Relaxed structures from a DFT study of interstitial N at the Si core of the basal 30° Shockley partial in SiC (P63mc)

They can include metastable forms and reference structures, such as a clean host or a free molecule. Learned potentials proposed many of the starting structures, and made any amorphous part.

The defect in the perfect supercell (C448NSi448, charge +1, net moment 2 μB), relaxed in r2SCAN:
897
Lattice="18.6574 -20.1532 -1.5388 18.6574 20.1532 1.5388 0 0 12.3107" pbc="T T T"
Si 17.732 -17.589 0
C 17.754 -15.715 0
Si 15.976 -15.098 0
Si 21.319 -15.114 0
C 15.986 -13.217 0
C 21.32 -13.229 0
Si 14.208 -12.588 0
Si 19.544 -12.591 0
Si 24.877 -12.597 0
C 14.213 -10.697 0
C 19.545 -10.7 0
C 24.876 -10.703 0
Si 10.661 -10.078 0
Si 15.991 -10.073 0
Si 21.323 -10.076 0
Si 26.653 -10.079 0
C 10.665 -8.19 -0.001
C 15.993 -8.187 0
C 21.323 -8.189 0
C 26.653 -8.19 0
Si 7.117 -7.568 -0.002
Si 12.441 -7.557 0
Si 17.77 -7.556 0
Si 23.1 -7.558 0
Si 28.429 -7.559 0
C 7.124 -5.673 -0.002
C 12.444 -5.663 0
C 17.771 -5.662 0
C 23.099 -5.665 0
C 28.428 -5.664 0
Si 5.353 -5.059 -0.002
Si 10.67 -5.042 -0.001
Si 15.995 -5.038 0
Si 21.323 -5.039 0
Si 26.65 -5.041 0
Si 31.979 -5.041 0
C 5.364 -3.168 -0.004
C 10.672 -3.153 -0.001
C 15.996 -3.15 0
C 21.322 -3.152 0
C 26.649 -3.152 0
C 31.978 -3.15 -0.001
Si 3.598 -2.554 -0.008
Si 8.9 -2.524 -0.002
Si 14.221 -2.519 0
Si 19.546 -2.52 0
Si 24.872 -2.521 0
Si 30.197 -2.52 -0.001
C 3.646 -0.647 -0.036
C 8.899 -0.628 -0.003
C 14.219 -0.625 0
C 19.545 -0.625 0
C 24.87 -0.626 0
C 30.188 -0.625 -0.002
C 35.439 -0.619 -0.032
Si 15.995 -0.001 0
Si 21.32 -0.002 0
Si 26.644 -0.002 0
Si 20.427 -17.638 1.546
C 15.095 -15.73 1.541
C 20.428 -15.745 1.535
Si 18.65 -15.104 1.542
C 13.322 -13.223 1.539
C 18.655 -13.221 1.54
C 23.987 -13.23 1.538
Si 16.876 -12.588 1.539
Si 22.211 -12.596 1.539
C 11.549 -10.7 1.539
C 16.88 -10.697 1.539
C 22.211 -10.703 1.539
Si 13.325 -10.074 1.539
Si 18.657 -10.074 1.539
Si 23.988 -10.078 1.539
C 8.001 -8.195 1.539
C 13.328 -8.187 1.539
C 18.658 -8.187 1.539
C 23.988 -8.191 1.539
C 29.318 -8.189 1.539
Si 9.779 -7.561 1.539
Si 15.105 -7.556 1.539
Si 20.435 -7.557 1.539
Si 25.764 -7.559 1.539
C 9.783 -5.667 1.539
C 15.107 -5.662 1.539
C 20.435 -5.663 1.539
C 25.764 -5.665 1.539
C 31.094 -5.663 1.539
Si 8.01 -5.048 1.539
Si 13.332 -5.039 1.539
Si 18.659 -5.039 1.539
Si 23.987 -5.04 1.539
Si 29.314 -5.041 1.539
C 8.015 -3.158 1.539
C 13.333 -3.151 1.539
C 18.659 -3.151 1.539
C 23.986 -3.152 1.539
C 29.313 -3.151 1.539
Si 6.246 -2.531 1.539
Si 11.559 -2.521 1.539
Si 16.883 -2.519 1.539
Si 22.209 -2.52 1.539
Si 27.535 -2.521 1.539
Si 32.857 -2.519 1.539
C 1.365 -0.972 1.539
C 6.251 -0.632 1.539
C 11.558 -0.626 1.539
C 16.882 -0.625 1.539
C 22.208 -0.626 1.539
C 27.531 -0.626 1.539
C 32.835 -0.622 1.539
N 0.271 -0.227 1.539
Si 2.926 -0.009 1.539
Si 8.024 -0.003 1.539
Si 13.334 -0.001 1.539
Si 18.658 -0.001 1.539
Si 23.983 -0.002 1.539
Si 29.303 0 1.539
Si 34.587 0.011 1.539
C 2.658 1.852 1.539
C 8.005 1.886 1.539
C 13.33 1.888 1.539
C 18.657 1.887 1.539
C 23.984 1.886 1.539
C 29.309 1.888 1.539
C 34.629 1.898 1.539
Si 4.456 2.519 1.539
Si 9.783 2.52 1.539
Si 15.107 2.519 1.539
Si 20.433 2.518 1.539
Si 25.758 2.518 1.539
Si 31.081 2.523 1.539
C 4.439 4.408 1.539
C 9.775 4.414 1.539
C 15.104 4.414 1.539
C 20.433 4.412 1.539
C 25.761 4.412 1.539
C 31.089 4.416 1.539
Si 8 5.039 1.539
Si 13.328 5.037 1.539
Si 18.657 5.035 1.539
Si 23.985 5.035 1.539
Si 29.311 5.039 1.539
C 7.996 6.925 1.539
C 13.327 6.926 1.539
C 18.657 6.925 1.538
C 23.987 6.923 1.538
C 29.315 6.927 1.539
Si 11.55 7.557 1.539
Si 16.88 7.555 1.539
Si 22.21 7.552 1.538
Si 27.539 7.556 1.538
C 22.212 9.447 1.538
C 27.542 9.45 1.538
C 11.549 9.452 1.539
C 16.88 9.45 1.539
Si 13.326 10.074 1.539
Si 18.657 10.068 1.538
Si 23.991 10.065 1.536
C 13.326 11.965 1.539
C 18.657 11.959 1.538
C 23.997 11.951 1.534
Si 15.102 12.593 1.539
Si 20.438 12.578 1.536
C 15.102 14.492 1.539
C 20.441 14.474 1.539
Si 18.654 15.082 1.533
C 18.658 16.983 1.544
Si 16.87 17.631 1.54
C 18.614 -18.191 1.568
Si 17.736 -17.584 3.11
C 17.754 -15.709 3.088
Si 15.976 -15.097 3.082
Si 21.321 -15.115 3.077
C 15.985 -13.216 3.078
C 21.32 -13.229 3.076
Si 14.208 -12.588 3.078
Si 19.545 -12.59 3.078
Si 24.877 -12.597 3.078
C 14.213 -10.696 3.078
C 19.546 -10.699 3.078
C 24.876 -10.703 3.077
Si 10.661 -10.078 3.078
Si 15.991 -10.073 3.078
Si 21.323 -10.076 3.078
Si 26.653 -10.079 3.078
C 10.665 -8.19 3.078
C 15.993 -8.186 3.078
C 21.323 -8.189 3.077
C 26.653 -8.19 3.078
Si 7.117 -7.568 3.079
Si 12.441 -7.557 3.078
Si 17.77 -7.555 3.078
Si 23.1 -7.558 3.078
Si 28.429 -7.559 3.078
C 7.124 -5.673 3.08
C 12.445 -5.663 3.078
C 17.771 -5.662 3.078
C 23.1 -5.664 3.077
C 28.428 -5.664 3.078
Si 5.353 -5.058 3.079
Si 10.67 -5.042 3.078
Si 15.995 -5.038 3.078
Si 21.323 -5.039 3.078
Si 26.65 -5.041 3.078
Si 31.979 -5.041 3.078
C 5.364 -3.168 3.081
C 10.672 -3.153 3.078
C 15.996 -3.15 3.078
C 21.322 -3.151 3.077
C 26.649 -3.152 3.078
C 31.978 -3.15 3.079
Si 3.598 -2.554 3.086
Si 8.9 -2.524 3.079
Si 14.221 -2.519 3.078
Si 19.546 -2.52 3.078
Si 24.872 -2.521 3.078
Si 30.197 -2.52 3.079
C 3.646 -0.647 3.114
C 8.899 -0.628 3.081
C 14.219 -0.625 3.078
C 19.545 -0.625 3.077
C 24.87 -0.626 3.078
C 30.188 -0.625 3.079
C 35.439 -0.619 3.11
Si 5.402 -0.004 3.098
Si 10.675 -0.001 3.079
Si 15.995 -0.001 3.078
Si 21.32 -0.002 3.077
Si 26.644 -0.002 3.078
Si 31.955 0.003 3.083
C 5.342 1.884 3.079
C 10.667 1.887 3.078
C 15.993 1.888 3.078
C 21.32 1.887 3.078
C 26.647 1.887 3.078
C 31.97 1.891 3.08
Si 7.121 2.521 3.078
Si 12.444 2.519 3.078
Si 17.77 2.518 3.078
Si 23.096 2.517 3.078
Si 28.42 2.52 3.078
Si 33.739 2.531 3.083
C 7.109 4.413 3.077
C 12.44 4.414 3.078
C 17.769 4.413 3.078
C 23.097 4.412 3.078
C 28.425 4.414 3.078
Si 5.332 5.037 3.079
Si 10.664 5.038 3.078
Si 15.992 5.036 3.078
Si 21.321 5.035 3.078
Si 26.648 5.036 3.078
Si 31.973 5.044 3.078
C 10.662 6.926 3.078
C 15.991 6.926 3.078
C 21.322 6.924 3.078
C 26.651 6.924 3.078
Si 8.885 7.557 3.078
Si 14.215 7.556 3.078
Si 19.545 7.553 3.078
Si 24.875 7.553 3.078
Si 30.202 7.56 3.078
C 19.546 9.448 3.078
C 24.878 9.447 3.078
C 8.884 9.451 3.078
C 14.214 9.451 3.078
Si 10.661 10.075 3.078
Si 15.99 10.071 3.078
Si 21.325 10.066 3.078
Si 26.655 10.07 3.078
C 15.99 11.962 3.078
C 21.329 11.956 3.078
Si 12.436 12.594 3.078
Si 17.767 12.583 3.078
Si 23.119 12.566 3.078
C 23.138 14.449 3.078
C 17.766 14.481 3.078
Si 21.372 15.036 3.078
Si 15.988 15.111 3.078
C 21.422 16.896 3.078
C 15.986 17.011 3.078
Si 19.647 17.391 3.078
Si 37.116 0.128 3.205
C 18.647 -18.256 4.618
Si 20.43 -17.63 4.618
C 15.092 -15.73 4.619
C 20.429 -15.738 4.615
Si 18.653 -15.099 4.622
C 13.322 -13.222 4.617
C 18.656 -13.217 4.619
C 23.987 -13.229 4.616
Si 16.877 -12.587 4.617
Si 22.211 -12.596 4.616
C 11.549 -10.7 4.617
C 16.88 -10.696 4.617
C 22.211 -10.703 4.616
Si 13.325 -10.074 4.617
Si 18.657 -10.073 4.616
Si 23.988 -10.078 4.616
C 8.001 -8.193 4.619
C 13.329 -8.187 4.617
C 18.658 -8.187 4.616
C 23.988 -8.191 4.616
C 29.318 -8.19 4.617
Si 9.778 -7.56 4.617
Si 15.105 -7.555 4.617
Si 20.435 -7.557 4.616
Si 25.764 -7.559 4.616
C 9.782 -5.666 4.618
C 15.107 -5.662 4.617
C 20.435 -5.663 4.616
C 25.764 -5.665 4.616
C 31.094 -5.663 4.617
Si 8.009 -5.045 4.618
Si 13.332 -5.039 4.617
Si 18.659 -5.038 4.616
Si 23.987 -5.04 4.616
Si 29.314 -5.041 4.617
C 8.012 -3.156 4.619
C 13.333 -3.151 4.617
C 18.659 -3.151 4.616
C 23.986 -3.152 4.616
C 29.313 -3.151 4.617
Si 6.242 -2.529 4.622
Si 11.559 -2.52 4.618
Si 16.884 -2.519 4.616
Si 22.209 -2.52 4.616
Si 27.534 -2.521 4.617
Si 32.861 -2.521 4.619
C 0.866 -0.607 4.565
C 6.253 -0.632 4.634
C 11.558 -0.625 4.618
C 16.882 -0.625 4.616
C 22.207 -0.626 4.616
C 27.531 -0.626 4.617
C 32.832 -0.624 4.629
Si 2.672 0.002 4.602
Si 8.022 -0.002 4.625
Si 13.334 -0.001 4.617
Si 18.658 -0.001 4.616
Si 23.982 -0.002 4.616
Si 29.302 0 4.619
C 2.663 1.885 4.614
C 8.003 1.886 4.618
C 13.33 1.888 4.617
C 18.657 1.887 4.616
C 23.983 1.886 4.616
C 29.308 1.888 4.617
C 34.627 1.9 4.627
Si 4.447 2.518 4.616
Si 9.781 2.52 4.617
Si 15.107 2.519 4.617
Si 20.433 2.518 4.616
Si 25.758 2.518 4.616
Si 31.08 2.524 4.619
C 4.44 4.41 4.616
C 9.775 4.413 4.617
C 15.104 4.414 4.617
C 20.433 4.412 4.616
C 25.761 4.412 4.616
C 31.088 4.417 4.617
Si 7.999 5.038 4.617
Si 13.328 5.037 4.617
Si 18.657 5.036 4.617
Si 23.984 5.035 4.616
Si 29.31 5.04 4.617
C 7.996 6.925 4.617
C 13.326 6.926 4.617
C 18.657 6.925 4.617
C 23.986 6.923 4.617
C 29.315 6.927 4.617
Si 11.55 7.557 4.617
Si 16.88 7.555 4.617
Si 22.21 7.552 4.617
Si 27.538 7.556 4.617
C 22.212 9.447 4.617
C 27.542 9.45 4.617
C 11.549 9.452 4.617
C 16.88 9.45 4.617
Si 13.326 10.074 4.617
Si 18.657 10.068 4.617
Si 23.991 10.065 4.619
C 13.326 11.965 4.617
C 18.657 11.959 4.617
C 23.997 11.951 4.621
Si 15.102 12.593 4.617
Si 20.438 12.578 4.619
C 15.102 14.492 4.617
C 20.441 14.474 4.616
Si 18.654 15.082 4.622
C 18.658 16.983 4.611
Si 16.87 17.631 4.616
Si 34.584 0.009 4.651
C 3.546 -0.625 6.15
Si 19.546 17.635 6.138
Si 17.756 -17.623 6.155
C 17.762 -15.731 6.155
Si 15.982 -15.104 6.155
Si 21.322 -15.113 6.155
C 15.988 -13.22 6.155
C 21.321 -13.227 6.155
Si 14.21 -12.59 6.155
Si 19.546 -12.586 6.155
Si 24.877 -12.597 6.155
C 14.214 -10.698 6.155
C 19.546 -10.696 6.155
C 24.876 -10.703 6.155
Si 10.661 -10.077 6.156
Si 15.991 -10.072 6.155
Si 21.323 -10.075 6.155
Si 26.653 -10.079 6.155
C 10.665 -8.189 6.156
C 15.993 -8.186 6.155
C 21.324 -8.189 6.155
C 26.652 -8.19 6.155
Si 7.112 -7.561 6.156
Si 12.441 -7.557 6.156
Si 17.77 -7.555 6.155
Si 23.1 -7.558 6.155
Si 28.429 -7.559 6.155
C 7.113 -5.665 6.155
C 12.444 -5.663 6.156
C 17.771 -5.662 6.155
C 23.1 -5.664 6.155
C 28.428 -5.665 6.155
Si 5.337 -5.044 6.155
Si 10.669 -5.041 6.156
Si 15.996 -5.038 6.155
Si 21.323 -5.039 6.155
Si 26.65 -5.041 6.155
Si 31.979 -5.041 6.156
C 5.335 -3.152 6.154
C 10.671 -3.152 6.157
C 15.996 -3.15 6.155
C 21.322 -3.151 6.155
C 26.649 -3.152 6.155
C 31.979 -3.151 6.157
Si 3.558 -2.522 6.155
Si 8.898 -2.522 6.158
Si 14.222 -2.519 6.155
Si 19.546 -2.52 6.155
Si 24.872 -2.521 6.155
Si 30.197 -2.52 6.157
C 8.899 -0.627 6.161
C 14.221 -0.625 6.155
C 19.545 -0.625 6.155
C 24.869 -0.626 6.155
C 30.187 -0.625 6.16
C 35.524 -0.619 6.156
Si 5.336 -0.003 6.155
Si 10.674 -0.001 6.158
Si 15.996 -0.001 6.155
Si 21.32 -0.002 6.155
Si 26.642 -0.002 6.155
Si 31.954 0.003 6.165
Si 37.3 0.01 6.158
C 5.331 1.884 6.155
C 10.666 1.887 6.156
C 15.994 1.888 6.155
C 21.32 1.887 6.155
C 26.645 1.887 6.155
C 31.967 1.892 6.159
Si 7.112 2.518 6.155
Si 12.443 2.519 6.156
Si 17.77 2.518 6.155
Si 23.096 2.517 6.155
Si 28.418 2.52 6.155
Si 33.738 2.532 6.162
C 7.107 4.411 6.155
C 12.439 4.414 6.156
C 17.769 4.413 6.155
C 23.097 4.412 6.155
C 28.424 4.414 6.155
Si 5.331 5.037 6.155
Si 10.663 5.037 6.156
Si 15.993 5.037 6.155
Si 21.321 5.035 6.155
Si 26.647 5.037 6.155
Si 31.972 5.045 6.157
C 10.661 6.926 6.156
C 15.992 6.926 6.156
C 21.321 6.924 6.156
C 26.651 6.925 6.156
Si 8.885 7.557 6.156
Si 14.215 7.556 6.155
Si 19.545 7.554 6.156
Si 24.875 7.553 6.156
Si 30.202 7.56 6.156
C 19.546 9.45 6.156
C 24.878 9.447 6.158
C 8.884 9.451 6.155
C 14.215 9.452 6.155
Si 10.661 10.075 6.155
Si 15.991 10.073 6.155
Si 21.324 10.068 6.157
Si 26.655 10.072 6.157
C 15.991 11.964 6.155
C 21.326 11.958 6.157
Si 12.436 12.594 6.156
Si 17.768 12.587 6.158
Si 23.104 12.587 6.155
C 17.767 14.484 6.16
C 23.105 14.486 6.154
Si 15.988 15.111 6.157
Si 21.327 15.106 6.154
C 15.99 17.003 6.155
C 21.326 17.005 6.15
C 18.647 -18.256 7.693
Si 20.43 -17.63 7.693
C 15.092 -15.73 7.692
C 20.429 -15.738 7.695
Si 18.653 -15.099 7.688
C 13.322 -13.222 7.694
C 18.656 -13.217 7.692
C 23.987 -13.229 7.694
Si 16.877 -12.587 7.693
Si 22.211 -12.596 7.694
C 11.549 -10.7 7.694
C 16.88 -10.696 7.694
C 22.21 -10.703 7.694
Si 13.326 -10.074 7.694
Si 18.657 -10.073 7.694
Si 23.988 -10.078 7.694
C 7.999 -8.19 7.694
C 13.329 -8.187 7.694
C 18.658 -8.187 7.694
C 23.988 -8.191 7.694
C 29.318 -8.19 7.694
Si 9.776 -7.559 7.694
Si 15.106 -7.555 7.694
Si 20.435 -7.557 7.694
Si 25.764 -7.559 7.694
C 9.778 -5.664 7.694
C 15.108 -5.662 7.694
C 20.436 -5.663 7.694
C 25.764 -5.665 7.694
C 31.093 -5.664 7.694
Si 8.002 -5.042 7.694
Si 13.333 -5.039 7.694
Si 18.659 -5.038 7.694
Si 23.987 -5.04 7.694
Si 29.314 -5.041 7.694
C 8.002 -3.152 7.694
C 13.334 -3.151 7.694
C 18.659 -3.151 7.694
C 23.986 -3.152 7.694
C 29.313 -3.153 7.694
Si 6.226 -2.523 7.694
Si 11.56 -2.52 7.694
Si 16.884 -2.519 7.694
Si 22.209 -2.52 7.694
Si 27.534 -2.521 7.694
Si 32.865 -2.519 7.694
C 0.884 -0.62 7.694
C 6.219 -0.627 7.694
C 11.561 -0.625 7.694
C 16.883 -0.625 7.694
C 22.207 -0.626 7.694
C 27.528 -0.626 7.694
C 32.859 -0.622 7.694
Si 2.666 0.002 7.694
Si 8.004 -0.003 7.694
Si 13.336 -0.001 7.694
Si 18.658 -0.001 7.694
Si 23.982 -0.002 7.694
Si 29.297 0 7.694
Si 34.633 0.007 7.694
C 2.661 1.888 7.694
C 7.998 1.885 7.694
C 13.331 1.888 7.694
C 18.657 1.887 7.694
C 23.983 1.886 7.694
C 29.305 1.889 7.694
C 34.637 1.896 7.694
Si 4.443 2.519 7.694
Si 9.778 2.518 7.694
Si 15.107 2.519 7.694
Si 20.433 2.518 7.694
Si 25.757 2.518 7.694
Si 31.076 2.525 7.694
C 4.44 4.412 7.694
C 9.773 4.413 7.694
C 15.104 4.414 7.694
C 20.433 4.412 7.694
C 25.761 4.412 7.694
C 31.085 4.418 7.694
Si 7.997 5.037 7.694
Si 13.328 5.037 7.694
Si 18.657 5.036 7.694
Si 23.984 5.035 7.694
Si 29.309 5.04 7.694
C 7.995 6.924 7.694
C 13.327 6.926 7.694
C 18.657 6.925 7.694
C 23.986 6.924 7.695
C 29.314 6.928 7.694
Si 11.55 7.557 7.694
Si 16.88 7.556 7.694
Si 22.21 7.553 7.695
Si 27.538 7.557 7.694
C 22.212 9.449 7.695
C 11.549 9.452 7.694
C 16.881 9.452 7.694
C 27.542 9.451 7.695
Si 13.326 10.075 7.694
Si 18.658 10.072 7.695
Si 23.989 10.071 7.695
C 13.326 11.964 7.694
C 18.659 11.963 7.695
C 23.991 11.962 7.695
Si 15.102 12.594 7.695
Si 20.436 12.591 7.694
C 15.102 14.491 7.695
C 20.436 14.491 7.693
Si 18.66 15.115 7.694
C 18.66 17.012 7.687
Si 16.876 17.635 7.694
Si 17.736 -17.584 9.2
C 17.754 -15.709 9.222
Si 15.976 -15.097 9.229
Si 21.321 -15.115 9.234
C 15.985 -13.216 9.232
C 21.32 -13.229 9.234
Si 14.208 -12.588 9.233
Si 19.545 -12.59 9.232
Si 24.877 -12.597 9.233
C 14.213 -10.696 9.233
C 19.546 -10.699 9.233
C 24.876 -10.703 9.233
Si 10.661 -10.077 9.232
Si 15.991 -10.073 9.233
Si 21.323 -10.076 9.233
Si 26.653 -10.079 9.233
C 10.665 -8.189 9.232
C 15.993 -8.186 9.233
C 21.323 -8.189 9.233
C 26.652 -8.19 9.233
Si 7.112 -7.561 9.233
Si 12.441 -7.557 9.232
Si 17.77 -7.555 9.233
Si 23.1 -7.558 9.233
Si 28.429 -7.559 9.233
C 7.113 -5.665 9.233
C 12.444 -5.663 9.232
C 17.771 -5.662 9.233
C 23.1 -5.664 9.233
C 28.428 -5.665 9.233
Si 5.337 -5.044 9.233
Si 10.669 -5.041 9.232
Si 15.996 -5.038 9.233
Si 21.323 -5.039 9.233
Si 26.65 -5.041 9.233
Si 31.979 -5.041 9.232
C 5.335 -3.152 9.234
C 10.671 -3.152 9.231
C 15.996 -3.15 9.233
C 21.322 -3.152 9.233
C 26.649 -3.152 9.233
C 31.979 -3.151 9.232
Si 3.558 -2.522 9.233
Si 8.898 -2.522 9.23
Si 14.222 -2.519 9.233
Si 19.546 -2.52 9.233
Si 24.872 -2.521 9.233
Si 30.197 -2.52 9.232
C 3.546 -0.625 9.239
C 8.899 -0.627 9.227
C 14.221 -0.625 9.233
C 19.545 -0.625 9.233
C 24.869 -0.626 9.233
C 30.187 -0.625 9.229
C 35.524 -0.619 9.232
Si 5.336 -0.003 9.233
Si 10.674 -0.001 9.23
Si 15.996 -0.001 9.233
Si 21.32 -0.002 9.233
Si 26.642 -0.002 9.233
Si 31.954 0.003 9.224
Si 37.3 0.01 9.231
C 5.331 1.884 9.233
C 10.666 1.887 9.232
C 15.994 1.888 9.233
C 21.32 1.887 9.233
C 26.645 1.887 9.233
C 31.967 1.892 9.23
Si 7.112 2.518 9.233
Si 12.443 2.519 9.232
Si 17.77 2.518 9.233
Si 23.096 2.517 9.233
Si 28.418 2.521 9.233
Si 33.738 2.532 9.226
C 7.107 4.411 9.233
C 12.439 4.414 9.233
C 17.769 4.413 9.233
C 23.097 4.412 9.233
C 28.424 4.414 9.233
Si 5.331 5.037 9.233
Si 10.663 5.037 9.233
Si 15.993 5.037 9.233
Si 21.32 5.035 9.233
Si 26.647 5.037 9.233
Si 31.972 5.045 9.232
C 10.661 6.926 9.233
C 15.992 6.926 9.233
C 21.321 6.924 9.233
C 26.65 6.925 9.233
Si 8.885 7.557 9.233
Si 14.215 7.557 9.233
Si 19.545 7.555 9.233
Si 24.874 7.555 9.233
Si 30.202 7.56 9.233
C 24.877 9.45 9.233
C 8.884 9.451 9.233
C 14.215 9.453 9.233
C 19.546 9.45 9.233
Si 10.661 10.075 9.233
Si 15.992 10.075 9.233
Si 21.324 10.072 9.233
Si 26.654 10.074 9.233
C 15.993 11.966 9.233
C 21.325 11.964 9.233
Si 12.436 12.594 9.233
Si 17.77 12.595 9.233
Si 23.103 12.592 9.233
C 17.771 14.496 9.233
C 23.103 14.489 9.233
Si 15.99 15.114 9.233
Si 21.327 15.111 9.233
C 15.99 17.006 9.233
C 21.324 17.004 9.233
Si 19.547 17.634 9.233
C 18.614 -18.191 10.743
Si 34.584 0.009 10.738
Si 20.427 -17.638 10.764
C 15.095 -15.73 10.77
C 20.428 -15.745 10.775
Si 18.65 -15.104 10.769
C 13.322 -13.223 10.772
C 18.655 -13.221 10.771
C 23.987 -13.23 10.772
Si 16.876 -12.588 10.771
Si 22.211 -12.596 10.772
C 11.549 -10.7 10.771
C 16.88 -10.697 10.772
C 22.211 -10.703 10.772
Si 13.325 -10.074 10.772
Si 18.657 -10.074 10.772
Si 23.988 -10.078 10.772
C 8.001 -8.193 10.77
C 13.328 -8.187 10.771
C 18.658 -8.187 10.772
C 23.988 -8.191 10.772
C 29.318 -8.19 10.772
Si 9.778 -7.56 10.771
Si 15.105 -7.555 10.772
Si 20.435 -7.557 10.772
Si 25.764 -7.559 10.772
C 9.782 -5.666 10.77
C 15.108 -5.662 10.772
C 20.435 -5.663 10.772
C 25.764 -5.665 10.772
C 31.094 -5.663 10.772
Si 8.009 -5.045 10.77
Si 13.332 -5.039 10.771
Si 18.659 -5.039 10.772
Si 23.987 -5.04 10.772
Si 29.314 -5.041 10.772
C 8.012 -3.156 10.769
C 13.333 -3.151 10.771
C 18.659 -3.151 10.772
C 23.986 -3.152 10.772
C 29.313 -3.151 10.771
Si 6.242 -2.529 10.766
Si 11.559 -2.52 10.771
Si 16.884 -2.519 10.772
Si 22.209 -2.52 10.772
Si 27.535 -2.521 10.771
Si 32.861 -2.521 10.769
C 0.866 -0.607 10.823
C 6.253 -0.632 10.754
C 11.558 -0.625 10.77
C 16.882 -0.625 10.772
C 22.208 -0.626 10.772
C 27.531 -0.626 10.771
C 32.832 -0.624 10.759
Si 2.672 0.002 10.786
Si 8.022 -0.002 10.763
Si 13.334 -0.001 10.771
Si 18.658 -0.001 10.772
Si 23.982 -0.002 10.772
Si 29.302 0 10.77
C 2.663 1.885 10.775
C 8.003 1.886 10.77
C 13.33 1.888 10.771
C 18.657 1.887 10.772
C 23.983 1.886 10.772
C 29.308 1.888 10.771
C 34.627 1.9 10.762
Si 4.447 2.518 10.772
Si 9.781 2.52 10.771
Si 15.107 2.519 10.771
Si 20.433 2.518 10.772
Si 25.758 2.518 10.772
Si 31.08 2.524 10.77
C 4.44 4.41 10.773
C 9.775 4.413 10.772
C 15.104 4.414 10.772
C 20.433 4.412 10.772
C 25.761 4.412 10.772
C 31.088 4.417 10.771
Si 7.999 5.038 10.771
Si 13.328 5.037 10.772
Si 18.657 5.036 10.772
Si 23.984 5.035 10.772
Si 29.31 5.04 10.772
C 7.996 6.925 10.772
C 13.327 6.926 10.772
C 18.657 6.925 10.771
C 23.986 6.924 10.771
C 29.315 6.927 10.772
Si 11.55 7.557 10.772
Si 16.88 7.556 10.772
Si 22.21 7.553 10.771
Si 27.538 7.556 10.771
C 22.212 9.449 10.771
C 11.55 9.452 10.772
C 16.881 9.452 10.772
C 27.542 9.45 10.771
Si 13.326 10.075 10.772
Si 18.658 10.072 10.771
Si 23.989 10.071 10.771
C 13.326 11.964 10.772
C 18.659 11.963 10.771
C 23.991 11.962 10.771
Si 15.102 12.594 10.771
Si 20.436 12.591 10.771
C 15.102 14.491 10.771
C 20.436 14.491 10.772
Si 18.66 15.115 10.772
C 18.66 17.012 10.779
Si 16.876 17.635 10.772
Si 37.116 0.128 12.183
Si 5.402 -0.004 12.29
Si 10.675 -0.001 12.309
Si 31.955 0.003 12.306
C 5.342 1.884 12.309
C 10.667 1.887 12.31
C 15.993 1.888 12.31
C 21.32 1.887 12.311
C 26.646 1.887 12.311
C 31.97 1.891 12.309
Si 7.121 2.521 12.31
Si 12.444 2.519 12.31
Si 17.77 2.518 12.311
Si 23.096 2.517 12.311
Si 28.42 2.52 12.31
Si 33.739 2.531 12.305
C 7.109 4.413 12.311
C 12.44 4.414 12.31
C 17.769 4.413 12.31
C 23.097 4.412 12.311
C 28.425 4.414 12.311
Si 5.332 5.037 12.31
Si 10.664 5.038 12.31
Si 15.992 5.037 12.31
Si 21.321 5.035 12.31
Si 26.648 5.036 12.311
Si 31.973 5.044 12.31
C 10.662 6.926 12.311
C 15.992 6.926 12.31
C 21.321 6.924 12.31
C 26.651 6.924 12.31
Si 8.885 7.557 12.31
Si 14.215 7.556 12.311
Si 19.545 7.554 12.31
Si 24.875 7.553 12.309
Si 30.202 7.56 12.31
C 19.546 9.45 12.31
C 24.878 9.447 12.308
C 8.884 9.451 12.311
C 14.214 9.452 12.311
Si 10.661 10.075 12.311
Si 15.991 10.073 12.311
Si 21.324 10.068 12.309
Si 26.655 10.072 12.309
C 15.991 11.963 12.31
C 21.326 11.958 12.308
Si 12.436 12.594 12.31
Si 17.768 12.587 12.308
Si 23.104 12.587 12.31
C 17.767 14.484 12.306
C 23.105 14.486 12.312
Si 15.988 15.111 12.309
Si 21.327 15.106 12.311
C 15.99 17.003 12.311
C 21.326 17.005 12.316
Si 19.546 17.635 12.328
